Calculated properties

DFT-HSE06 predicts that Pt at a substitutional site complexed with the O interstitial (Pt_Si–Oᵢ) in silicon (charge -1, spin 1/2, about Cs symmetry, nucleus: Si with 1 Pt at 2.34 Å and 3 Si at 2.34 to 2.36 Å, 2.34 Å from the atom with the most spin, mean of 2 alike) (remark: sensitive to the k-mesh) has a Voronoi spin population of the atom of 0.152 electrons, a PAW-sphere s spin population of the atom of 0.012 electrons, an atomic p spin population ρp (PAW sphere) of 0.051 electrons and an integrated d spin density inside the atomic PAW sphere of 0.001 electrons.